DFT results

[ωB97M(2)//PBE0-D3(BJ)] gas-phase reaction WOF4 + SiH4 → W(O)HF3 + SiH3F (remark: not checked against measurements): activation enthalpy at 298 K (one step, from separated reactants) = 96.1 kJ/mol
[r²SCAN-D4//ωB97X-D3(BJ)] gas-phase reaction Ru(C2H5)Cp(CO)2 + Si(OH)(CH3)(OSiH3)2 → Ru(OSi(CH3)(OSiH3)2)Cp(CO)2 + C2H6, second reactant: a molecular model of a silanol beside a methyl; surface modeled: a low-k organosilicate (remark: not checked against measurements): activation enthalpy at 298 K (from separated reactants, singlet path) = 203.6 kJ/mol
[ωB97M-V//ωB97X-D3(BJ)] the gas-phase reaction CoCp(CO) + C6H5OH → CoH(OC6H5)Cp(CO), second reactant: a molecular model of a phenolic hydroxyl; surface modeled: an oxidised carbon mask, or a resist (remark: not checked against measurements): activation enthalpy at 298 K (from separated reactants, singlet path) = 93.2 kJ/mol
[ωB97M-V] gas-phase reaction BH2(nPr) → BH3 + propene (remark: this method missed its lab check; the saddle lies below the separated products): activation enthalpy at 298 K (one step) = 77.2 kJ/mol, Gibbs energy of activation at 298 K and 1 bar (one step) = 82 kJ/mol, Gibbs energy of activation at 500 K and 1 bar (one step) = 85 kJ/mol, Gibbs energy of activation at 700 K and 1 bar (one step) = 89 kJ/mol, activation entropy at 298 K and 1 bar (one step) = -16 J/(mol K)